Calculated properties

Crystal & Space group & Case & Functional & Result \\
\hline
Cd$_5$SnS$_5$Se & Cm & constrained to the Cd$_5$ZnS$_5$Se lattice & r²SCAN & hole effective mass m$_h$* harmonically averaged over directions 1.732 m₀ \\
Ba$_2$CaS$_3$ & P-3m1 & - & SevenNet-0+D3(BJ) (machine-learned potential) & average volume per atom 28.8 Å³ per atom \\
Ba3P2O2Te6 & P-3m1 & - & GGA-PBEsol & average volume per atom 32.7 Å³ per atom \\
Sr$_2$TiRuO$_6$ & I4/mmm & - & r²SCAN & average volume per atom 12.0 Å³ per atom \\